Task: estimate the r²SCAN on HSE06 geometries result for the Al_Zr defect in m-ZrO₂ (charge 0, spin 1/2, about C1 symmetry, nucleus: Zr with 7 O at 2.05 to 2.32 Å, 2.32 Å from the atom with the most spin) (remark: a lower, rearranged state exists; the isotropic part lacks core polarization; in a test radical the isotropic part was over 25% off the all-electron value).
Answer: axial ⁹¹Zr hyperfine coupling b (A∥ = a + 2b) 0.59 MHz